With AM05, we obtain for tetragonal Na$_2$HfCl$_4$Br$_2$ (space group I4/m) a computed direct gap E$_g$,dir of 3.637 eV.

Calculations on tetragonal LiAg$_2$SbS$_4$ (space group I$\bar{4}$) with SOGGA11 (remark: doubtful) yield a harmonic average of the effective mass of holes over crystal directions of 1.595 mₑ.

Calculations on trigonal LaAuCdSb$_2$ (space group P3m1) with vdW-DF3-opt2 yield a mean atomic volume of 29.6 Å3/atom.

With r²SCAN, we obtain for monoclinic GaAlS$_3$ (space group Cc) (+1.5% uniaxial strain along [001]) a lattice parameter a of 11.31 Å, a b-axis length of 6.450 Å, a cell parameter along the c axis of 7.145 Å, a volumetric mass density of 2.897 g/cm3, a mean nearest-neighbor separation of 2.234 Å and a shortest S–X distance (X in the first shell) of 2.185 Å.